Simulation summary

α-cristobalite SiO2(101) with 4.9 single silanols per nm², reaction O-Al(iBu)2* + H → O-Al(iBu)* + isobutane (ligand's removal by a hydrogen atom; following O-H* + Al(iBu)3 → O-Al(iBu)2* + isobutane; the grafted Al is bonded to one O and one OH of the surface), 1.63 nm² cell by transition-state theory on HSE06-D3(BJ)//r2SCAN+rVV10 (remark: not checked against measurements; a lower path may exist) => log10 of the rate of crossing the barrier in s⁻¹ (from the gas at 1 Torr, per free site, 100 °C) -6.7, log10 of the rate of crossing the barrier in s⁻¹ (from the gas at 1 Torr, per free site, 200 °C) -4.3, log10 of the rate of crossing the barrier in s⁻¹ (from the gas at 1 Torr, per free site, 300 °C) -2.8, log10 of the rate of crossing the barrier in s⁻¹ (from the gas at 1 Torr, per free site, 400 °C) -1.7